DFT results

Q: What does HSE06 give for O_i near the SiO2/4H-SiC interface on the polar c-plane faces (3.1 Å into the amorphous SiO2 from interface 1, the Si face, (0001), of 4H-SiC against SiO2, bonded to 1 O + 1 Si at charge 0, bonded to 2 Si at charge -2) (remark: one site in one model; shallow levels aren't counted)?
A: The stable charge with the Fermi level at the VBM of 4H-SiC is 0.00 e and the stable charge with the Fermi level at the CBM of 4H-SiC is -2 e.